DFT results

- ZnAlCr₄S₈ (F-43m), T/K = 600: DFT (r2SCAN) (remark: metallic, and in good metals electrons carry most of the heat; the lattice part leaves out scattering by electrons, so may be too high) lattice component of thermal conductivity (κ_l) 6.1 W/mK, κ_lat without phonon-isotope scattering 6.2 W/mK, polycrystalline lattice thermal conductivity (100 nm grain size) 3.6 W/mK, lattice contribution to the thermal diffusivity 2.7 mm²/s, isochoric heat capacity Cv 2.24 MJ/(m³ K), heat-capacity-weighted anharmonic phonon linewidth as a percentage of frequency 2.1
- CaCuScSe3 (P21/m), electrons: r²SCAN + spin-orbit coupling (remark: The undoped crystal's own electrons and holes change the coefficient by 10 μV/K or more up to 10¹⁸ per cm³ at 600 K and up to 10¹⁹ at 900 K, and the second set's often at heavier doping and lower temperature too. Those values hang on the gap, and on giving electrons and holes the same relaxation time. r2SCAN usually makes a gap too narrow. HSE06 gives these bands a gap of 1.21 eV) thermopower S with 1e+18 carriers/cm³ at 600 K -434 μV K⁻¹, thermopower S with 1e+19 carriers/cm³ at 600 K -362 μV K⁻¹, thermopower S with 1e+20 carriers/cm³ at 600 K -170 μV K⁻¹, thermopower S with 1e+21 carriers/cm³ at 600 K -41 μV K⁻¹
- HoZn₂ (Imma): DFT (r2SCAN) root-mean-square Fermi velocity 0.52 ×10⁶ m/s, logarithmic average phonon frequency ω_log 11 meV, Allen–Dynes root-mean-square phonon frequency ω_2 13 meV, λ⟨ω²⟩ 77 meV², λ-weighted median phonon energy 11 meV, ħω_max 26 meV
- Bi₄Cu₃V₂O₁₄ (P-1): r²SCAN and HSE06 (remark: has imaginary modes) ε_inf 4.98, RI 2.23, birefringence 0.133, reflectance in the transparent region below the gap 0.145, high-frequency polarizability α_∞ 42.0 Å³ per formula unit, highest LO frequency of the IR-active modes 944 cm-1
- LiAl(PO4)(OH) (P-1), holes: r²SCAN + spin-orbit coupling thermopower S with 1e+18 carriers/cm³ at 900 K 831 μV K⁻¹, thermopower S with 1e+19 carriers/cm³ at 900 K 633 μV K⁻¹, thermopower S with 1e+20 carriers/cm³ at 900 K 434 μV K⁻¹, thermopower S with 1e+21 carriers/cm³ at 900 K 237 μV K⁻¹
- RbEuO₂ (R-3m): PBEsol+U ε_inf 3.92, ionic part of the relative permittivity 12.7, RI 1.98, birefringence 0.156, reflectance in the transparent region below the gap 0.108, high-frequency polarizability α_∞ 8.28 Å³ per formula unit
- SrAuBi₂ (Cmcm): r²SCAN+rVV10 formation energy -0.5 eV per atom
- LaCoIrO₆ (P312), T/K = 300: r²SCAN+U median mean free path of heat carriers 18 nm, median group velocity of heat-carrying phonons 2.5 km s⁻¹, median relaxation time of heat-carrying phonons 7.8 ps
- Bi2Ge3O9 (P63/m): DFT (r2SCAN) mean α_L (100 K) 2.5 ppm/K, mean α_L (200 K) 3.7 ppm/K, mean α_L (300 K) 4.5 ppm/K, mean α_L (400 K) 5.0 ppm/K, mean α_L (500 K) 5.3 ppm/K, mean α_L (700 K) 5.6 ppm/K
- CuAu-type CuInSe₂: r²SCAN+rVV10 arithmetic mean of the phonon frequencies 138 cm-1, Debye temperature from the mean phonon frequency 264 K, max. phononic bandgap width 19 cm-1, zero-point energy 25.6 meV/atom, mass-specific isochoric heat capacity at 298 K 0.284 J g⁻¹ K⁻¹ [lab value: CuInSe2 (chalcopyrite, I-42d): Debye temperature 222 K (calorimetric, 0 K value, low-temperature specific heat)]
- marcasite FeTe2 (Pnnm): DFT (r2SCAN) Fe-projected mean phonon frequency 241 cm-1, Te-projected mean phonon frequency 144 cm-1
- NaLiNi(PO₄)F (P2₁/c), T/K = 600: r²SCAN+U lattice component of thermal conductivity (κ_l) 1.6 W/mK, κ_lat without phonon-isotope scattering 1.6 W/mK, polycrystalline lattice thermal conductivity (100 nm grain size) 1.5 W/mK, lattice contribution to the thermal diffusivity 0.45 mm²/s, isochoric heat capacity Cv 3.52 MJ/(m³ K), heat-capacity-weighted anharmonic phonon linewidth as a percentage of frequency 7.9